DFT results

## NH2NH adsorbed on Ru(0001) precovered with 0.6 cymene per nm², 1.59 nm² cell, cymene: p-cymene
rev-vdW-DF2 results
nearest surface Ru distance from adsorbate N: 2.11 Å
adsorbate N–H bond length: 1.03 Å
d_N–N of the adsorbed species: 1.45 Å